{"compound": "zinc-blende aluminum phosphide", "space_group": "No. 216", "system": "niobium atom occupying an aluminum lattice site (Nb_{Al})", "method": "r²SCAN", "nearest-neighbour Nb–P distance, charge state +2 [Å]": 2.41, "Nb displacement from the ideal lattice site, charge state +2 [Å]": 0.08, "nearest-neighbour Nb–P distance, charge state +1 [Å]": 2.44, "Nb displacement from the ideal lattice site, charge state +1 [Å]": 0.07, "nearest-neighbour Nb–P distance, charge state 0 [Å]": 2.46, "Nb displacement from the ideal lattice site, charge state 0 [Å]": 0.04}